Simulation summary

With HSE06 ΔSCF on r2SCAN+rVV10 geometries, we obtain for an O atom (in O3Ru; bonded to Ru, and to P of the surface) of reacted RuO4 (split into O3Ru (on In and P) and O (on In and P)) on pristine InP (110) facet (surface concentration Γ = 0.68 nm⁻²) (remark: not checked against measurements; other products may be lower) an O 1s core-electron binding energy shift (ΔCEBE) relative to O bound to Ru in an isolated RuO4 molecule of -3.40 eV.
Calculations on Mg/Mo co-doped rocksalt GaN with 6.25% Mg and 2.08% Mo on the cation sites (fully relaxed Ga44Mg3MoN48 supercell, one special quasi-random structure) with DFT (LDA) (remark: the same calculation in r2SCAN+rVV10 missed its lab check) yield a total energy difference with respect to the wurtzite phase of 741.5 meV per formula unit.